Computed values

Task: estimate the r2SCAN+rVV10 result for C₁₃H₁₁FeNO (space group No. 2).
Answer: Bader volume averaged over N sites 23.3 Å³, Bader volume averaged over H sites 6.0 Å³, Bader volume averaged over Fe sites 10.1 Å³, Bader volume averaged over C sites 10.0 Å³ and Bader volume averaged over O sites 18.4 Å³

Q: What does r2SCAN+rVV10 give for AuBeCsS₂ (space group No. 67)?
A: The Bader volume averaged over Cs sites is 35.1 Å³, the Bader volume averaged over Be sites is 2.1 Å³, the Bader volume averaged over Au sites is 23.8 Å³ and the Bader volume averaged over S sites is 28.6 Å³.

Q: What does r2SCAN give for GaIn₃Sr₂Zn₄ (space group No. 115)?
A: The Bader volume averaged over Sr sites is 20.4 Å³, the Bader volume averaged over Zn sites is 20.9 Å³, the Bader volume averaged over In sites is 27.6 Å³ and the Bader volume averaged over Ga sites is 23.5 Å³.

Task: estimate the r2SCAN result for AcO₂SeY (space group No. 99).
Answer: Bader volume averaged over Y sites 14.8 Å³, Bader volume averaged over Ac sites 23.2 Å³, Bader volume averaged over O sites 16.6 Å³ and Bader volume averaged over Se sites 41.2 Å³

Q: What does r2SCAN give for MgSrZn (space group No. 129)?
A: The Bader volume averaged over Sr sites is 24.1 Å³, the Bader volume averaged over Mg sites is 11.9 Å³ and the Bader volume averaged over Zn sites is 48.2 Å³.

Q: What does r2SCAN give for ZrTi5Co4 (space group P4/mmm)?
A: The Bader volume averaged over Zr sites is 21.2 Å³, the Bader volume averaged over Ti sites is 11.2 Å³ and the Bader volume averaged over Co sites is 17.3 Å³.

Q: What does r2SCAN give for Ca₂IrN₂Rh (space group No. 47)?
A: The Bader volume averaged over Ca sites is 12.5 Å³, the Bader volume averaged over Rh sites is 22.8 Å³, the Bader volume averaged over Ir sites is 25.0 Å³ and the Bader volume averaged over N sites is 12.5 Å³.

Task: estimate the r2SCAN result for Fe₂MoNi₉ (space group No. 123).
Answer: Bader volume averaged over Mo sites 12.7 Å³, Bader volume averaged over Fe sites 10.2 Å³ and Bader volume averaged over Ni sites 11.1 Å³

Q: What does r2SCAN give for BCo₂Ga₂Sr (space group No. 123)?
A: The Bader volume averaged over Sr sites is 17.5 Å³, the Bader volume averaged over Co sites is 13.1 Å³, the Bader volume averaged over Ga sites is 18.5 Å³ and the Bader volume averaged over B sites is 10.3 Å³.

Q: What does r2SCAN give for SrLa2YS4 (space group P2/m)?
A: The Bader volume averaged over Sr sites is 17.7 Å³, the Bader volume averaged over La sites is 23.1 Å³, the Bader volume averaged over Y sites is 16.0 Å³ and the Bader volume averaged over S sites is 29.4 Å³.

Task: estimate the r2SCAN result for Ag₃MgY₄ (space group No. 47).
Answer: Bader volume averaged over Y sites 18.7 Å³, Bader volume averaged over Mg sites 22.5 Å³ and Bader volume averaged over Ag sites 33.3 Å³

Q: What does r2SCAN give for BaPbSn (space group No. 156)?
A: The Bader volume averaged over Ba sites is 30.8 Å³, the Bader volume averaged over Pb sites is 40.3 Å³ and the Bader volume averaged over Sn sites is 40.1 Å³.

Q: What does r2SCAN give for AgCuSc₂ (space group No. 123)?
A: The Bader volume averaged over Sc sites is 11.9 Å³, the Bader volume averaged over Cu sites is 23.6 Å³ and the Bader volume averaged over Ag sites is 26.7 Å³.

Task: estimate the r2SCAN result for Ir₃MgTi₂ (space group No. 123).
Answer: Bader volume averaged over Mg sites 5.1 Å³, Bader volume averaged over Ti sites 8.6 Å³ and Bader volume averaged over Ir sites 22.6 Å³

Task: estimate the r2SCAN result for EuLa₂Pb₃Pt₂Rh (space group No. 38).
Answer: Bader volume averaged over La sites 21.6 Å³, Bader volume averaged over Eu sites 19.7 Å³, Bader volume averaged over Rh sites 21.4 Å³, Bader volume averaged over Pt sites 28.2 Å³ and Bader volume averaged over Pb sites 26.4 Å³

Q: What does r2SCAN give for C₂GeTi₃ (space group No. 194)?
A: The Bader volume averaged over Ti sites is 8.7 Å³, the Bader volume averaged over Ge sites is 21.6 Å³ and the Bader volume averaged over C sites is 12.9 Å³.

Task: estimate the r2SCAN+U result for Cs₂LaNp₃O₁₂ (space group No. 12).
Answer: Bader volume averaged over Cs sites 40.8 Å³, Bader volume averaged over La sites 19.2 Å³, Bader volume averaged over Np sites 13.8 Å³ and Bader volume averaged over O sites 17.0 Å³

Q: What does r2SCAN give for Co₂La₂Zn₃ (space group No. 12)?
A: The Bader volume averaged over La sites is 22.6 Å³, the Bader volume averaged over Co sites is 17.5 Å³ and the Bader volume averaged over Zn sites is 18.0 Å³.

Q: What does r2SCAN+rVV10 give for BeErRbSe₃ (space group No. 63)?
A: The Bader volume averaged over Rb sites is 27.8 Å³, the Bader volume averaged over Er sites is 15.0 Å³, the Bader volume averaged over Be sites is 2.6 Å³ and the Bader volume averaged over Se sites is 37.8 Å³.

Task: estimate the r2SCAN+rVV10 result for Cs₂SSb₂Sc₂ (space group No. 139).
Answer: Bader volume averaged over Cs sites 41.1 Å³, Bader volume averaged over Sc sites 12.1 Å³, Bader volume averaged over Sb sites 50.5 Å³ and Bader volume averaged over S sites 26.4 Å³

Task: estimate the r2SCAN result for AgNiSbS3 (space group P212121).
Answer: Bader volume averaged over Ag sites 20.6 Å³, Bader volume averaged over Ni sites 13.4 Å³, Bader volume averaged over Sb sites 24.7 Å³ and Bader volume averaged over S sites 23.0 Å³

Task: estimate the r2SCAN result for Ni₃RhSc₂Si₄ (space group No. 115).
Answer: Bader volume averaged over Sc sites 10.9 Å³, Bader volume averaged over Ni sites 14.8 Å³, Bader volume averaged over Rh sites 19.3 Å³ and Bader volume averaged over Si sites 13.6 Å³

Task: estimate the r2SCAN result for NbPdCu (space group I4mm).
Answer: Bader volume averaged over Nb sites 14.6 Å³, Bader volume averaged over Pd sites 16.6 Å³ and Bader volume averaged over Cu sites 12.9 Å³

Task: estimate the r2SCAN result for Au₂Ge₂La (space group No. 129).
Answer: Bader volume averaged over La sites 22.5 Å³, Bader volume averaged over Au sites 23.6 Å³ and Bader volume averaged over Ge sites 17.8 Å³

Task: estimate the r2SCAN+rVV10 result for PdIrTe6 (space group R-3).
Answer: Bader volume averaged over Pd sites 18.4 Å³, Bader volume averaged over Ir sites 20.3 Å³ and Bader volume averaged over Te sites 27.2 Å³

Task: estimate the r2SCAN+U result for CoO₃Si orthopyroxene.
Answer: Bader volume averaged over Co sites 9.5 Å³, Bader volume averaged over Si sites 2.8 Å³ and Bader volume averaged over O sites 13.6 Å³

Q: What does r2SCAN+U give for ClCu₂O₈Pb₂RuSr₂ (space group No. 123)?
A: The Bader volume averaged over Sr sites is 16.5 Å³, the Bader volume averaged over Pb sites is 21.8 Å³, the Bader volume averaged over Cu sites is 9.4 Å³, the Bader volume averaged over Ru sites is 9.5 Å³, the Bader volume averaged over O sites is 12.3 Å³ and the Bader volume averaged over Cl sites is 27.8 Å³.

Task: estimate the r2SCAN+U result for F₆K₄Ni (space group No. 167).
Answer: Bader volume averaged over K sites 19.0 Å³, Bader volume averaged over Ni sites 8.7 Å³ and Bader volume averaged over F sites 15.5 Å³

Task: estimate the r2SCAN result for AsMnNi (space group No. 216).
Answer: Bader volume averaged over Mn sites 11.6 Å³, Bader volume averaged over Ni sites 12.7 Å³ and Bader volume averaged over As sites 19.8 Å³

Task: estimate the r2SCAN+rVV10 result for AgAmKTe₃ (space group No. 63).
Answer: Bader volume averaged over K sites 22.0 Å³, Bader volume averaged over Ag sites 22.7 Å³, Bader volume averaged over Am sites 21.9 Å³ and Bader volume averaged over Te sites 42.9 Å³

Task: estimate the r2SCAN+U result for SrCu(SeO4)2 (space group P-1).
Answer: Bader volume averaged over Sr sites 17.7 Å³, Bader volume averaged over Cu sites 9.1 Å³, Bader volume averaged over Se sites 8.1 Å³ and Bader volume averaged over O sites 13.9 Å³

Task: estimate the r2SCAN result for F₆RhSn (space group No. 2).
Answer: Bader volume averaged over Rh sites 15.1 Å³, Bader volume averaged over Sn sites 9.4 Å³ and Bader volume averaged over F sites 14.3 Å³